CH$_{3}$CO* → CH$_{3}$C* + O* on Ru(0001) by r2SCAN+rVV10//rev-vdW-DF2 (remark: the same calculation in rev-vdW-DF2 missed its lab check) → forward barrier E$_{a}$,fwd, referenced to the adsorbed reactant 0.86 eV
N$_{2}$H$_{4}$* → NH$_{2}$NH* + H* on Mo(110) precovered with 8.0 O/nm², cell cross-section 1.12 nm^2 by RPBE//rev-vdW-DF2 (remark: the barrier may be too high, as the path starts above the reactants' lowest state) → forward barrier E$_{a}$,fwd, referenced to the adsorbed reactant 1.17 eV, E$_{TS}$ − E(separately adsorbed products) 1.74 eV, TS energy shift, covered minus clean surface, gas-referenced 0.60 eV